Simulation summary

α-cristobalite SiO2(101) slab bearing 4.9 single silanols (≡Si-OH) per square nanometer of surface, band of the O-H stretch of weakly hydrogen-bonded OH bonded to Si (2 modes per cell) at the reacting site after the step Ta-O-H* + HfCl4 → Ta-O-HfCl3* + HCl (earlier: TaCl5 binds at O-H and loses Cl as HCl, then H2O replaces the grafted group's Cl with OH, releasing HCl (four times)), simulation cell of 1.6 nm² by r2SCAN+rVV10 (remark: not checked against measurements; the product may have lower forms) → surface-normal component of the infrared intensity per cell 91 km/mol
amorphous InGaZnO4 with 6.9 OH per nm², band of the rock of CH3 bonded to Al (the lower in wavenumber of 2 such; 2 modes per cell) at the reacting site before the step O-H* + O-AlMe2* → (O)2AlMe* + CH4 (earlier: AlMe3 monomer binds at O-H and loses Me as CH4), 1.2 nm² cell by rev-vdW-DF2 (remark: not checked against measurements; one small patch, and a learned potential made the glass) → surface-normal component of the infrared intensity per cell 5.1 km/mol